Calculated properties

Formula  Space group  Method  Result
ScGa₄  No. 74  r²SCAN  Sc 3d partial density of states at the Fermi level per eV per Sc atom 0.43; Ga 4s partial density of states at the Fermi level per eV per Ga atom 0.066; Ga 4p partial density of states at the Fermi level per eV per Ga atom 0.17
HfTiMoPt  No. 216  r²SCAN  Hf 5d partial density of states at the Fermi level per eV per Hf atom 0.24; Ti 3d partial density of states at the Fermi level per eV per Ti atom 0.46; Mo 4d partial density of states at the Fermi level per eV per Mo atom 0.24; Pt 5d partial density of states at the Fermi level per eV per Pt atom 0.29
LaNiIrSnP  No. 129  r²SCAN  P 3p partial density of states at the Fermi level per eV per P atom 0.36
YCoC  No. 131  r²SCAN  Y 4d partial density of states at the Fermi level per eV per Y atom 0.080; Co 3d partial density of states at the Fermi level per eV per Co atom 0.51; C 2p partial density of states at the Fermi level per eV per C atom 0.084
BaIn3Sn  Cmcm  r²SCAN  Ba 5d partial density of states at the Fermi level per eV per Ba atom 0.20; In 5s partial density of states at the Fermi level per eV per In atom 0.079; In 5p partial density of states at the Fermi level per eV per In atom 0.21; Sn 5s partial density of states at the Fermi level per eV per Sn atom 0.051; Sn 5p partial density of states at the Fermi level per eV per Sn atom 0.16
Fe₂Zn  No. 141  r²SCAN  Fe 3d partial density of states at the Fermi level per eV per Fe atom 0.45; Zn 3d partial density of states at the Fermi level per eV per Zn atom 0.010
Sn₃SeS₂  No. 71  r2SCAN+rVV10  Sn 5s partial density of states at the Fermi level per eV per Sn atom 0.004; Sn 5p partial density of states at the Fermi level per eV per Sn atom 0.016; Se 4p partial density of states at the Fermi level per eV per Se atom 0.007; S 3p partial density of states at the Fermi level per eV per S atom 0.005
Pd₃Ag₄Au  No. 71  r²SCAN  Pd 4d partial density of states at the Fermi level per eV per Pd atom 0.39; Ag 4d partial density of states at the Fermi level per eV per Ag atom 0.032; Au 5d partial density of states at the Fermi level per eV per Au atom 0.086